Simulation summary

Task: estimate the MACE-MPA-0 (machine-learned potential) result for LiCu7O4 (space group No. 12).
Answer: shear modulus (Hill average) 11.82 GPa, Young's modulus (Hill average) 34.13 GPa, Poisson's ratio (Hill average) 0.444, longitudinal speed of sound in a polycrystal 4.646 km/s, transverse speed of sound in a polycrystal 1.472 km/s and elastic Debye temperature 211.7 K

Task: estimate the PBE+D3(BJ) result for Hf3SSe5 (space group No. 156) (pressurized to 1 GPa).
Answer: change in volume -2.664 %

Q: What does SevenNet-l3i5 (machine-learned potential) give for CaZn3O4 (space group No. 38)?
A: The shear modulus (Hill average) is 22.18 GPa, the Young's modulus (Hill average) is 61.94 GPa, the Poisson's ratio (Hill average) is 0.396, the longitudinal speed of sound in a polycrystal is 5.436 km/s, the transverse speed of sound in a polycrystal is 2.253 km/s and the elastic Debye temperature is 313.0 K.

Q: What does SevenNet-0 (machine-learned potential) give for Co3IrSiGe (space group No. 6)?
A: The lowest optical phonon at the zone centre (negative if imaginary) is 59.13 cm⁻¹.